Calculated properties

Q: What does MACE-MPA-0 (machine-learned potential) give for Ni2CoFeB4 (Pm) (+3% uniaxial strain along [100], other dimensions held)?
A: The total energy per atom referenced to zero strain is 8.842 meV/atom and the applied uniaxial stress (σ > 0 for tension) is 11.27 GPa.

Q: What does PBEsol give for Co2CrGe (Fm-3m) (-4.5% biaxial strain in the (110) plane) (remark: doubtful)?
A: The total energy per atom referenced to zero strain is 73.17 meV/atom.

Q: What does MACE-MPA-0 (machine-learned potential) give for CoIrHfSc (F-43m) (+2% biaxial strain in the (110) plane, other dimensions held)?
A: The total energy per atom referenced to zero strain is 14.04 meV/atom and the mean in-plane stress σ∥ (positive = tensile) is 6.521 GPa.

Task: estimate the r2SCAN result for ordered PbS0.25Se0.5Te0.25 (F222) (+3% biaxial strain in the (110) plane, other dimensions held) (remark: doubtful).
Answer: total energy per atom referenced to zero strain 18.33 meV/atom

Task: estimate the MACE-MPA-0 (machine-learned potential) result for CaAs (P-62m) (+1% uniaxial strain along [0001], other dimensions held).
Answer: total energy per atom referenced to zero strain 0.794 meV/atom and applied uniaxial stress (σ > 0 for tension) 0.941 GPa

Q: What does MACE-MPA-0 (machine-learned potential) give for ZnSnSb2 (I-42d) (-3% biaxial strain in the (110) plane, other dimensions held)?
A: The total energy per atom referenced to zero strain is 20.91 meV/atom and the mean in-plane stress σ∥ (positive = tensile) is -3.740 GPa.

Q: What does PET-OMAD-S (machine-learned potential) give for BiCuO2 (P2_1/m) (-1.5% biaxial strain in the (001) plane)?
A: The total energy per atom referenced to zero strain is 1.978 meV/atom and the mean in-plane stress σ∥ (positive = tensile) is -1.264 GPa.

Task: estimate the HSE06 result for Zn3AuSr4 (Pmm2) (-3% biaxial strain in the (001) plane) (remark: doubtful).
Answer: total energy per atom referenced to zero strain 7.372 meV/atom

Task: estimate the PET-MAD-S 1.6 (machine-learned potential) result for orthorhombic BeSiN2 (Pna2_1) (-1% biaxial strain in the (010) plane).
Answer: total energy per atom referenced to zero strain 3.068 meV/atom and mean in-plane stress σ∥ (positive = tensile) -5.857 GPa

Task: estimate the PET-OMAD-S (machine-learned potential) result for AuLa3N3 (P4/mmm) (+0.75% uniaxial strain along [100]).
Answer: total energy per atom referenced to zero strain 0.378 meV/atom and applied uniaxial stress (σ > 0 for tension) 0.910 GPa

Q: What does r2SCAN give for PdCu8 (I4/mmm) (+2.4% uniaxial strain along [001], other dimensions held)?
A: The total energy per atom referenced to zero strain is 3.547 meV/atom and the applied uniaxial stress (σ > 0 for tension) is 4.570 GPa.

Q: What does PET-OMat-S (machine-learned potential) give for MgCaSb (I4/mmm) (-2% uniaxial strain along [001])?
A: The total energy per atom referenced to zero strain is 3.023 meV/atom and the applied uniaxial stress (σ > 0 for tension) is -1.817 GPa.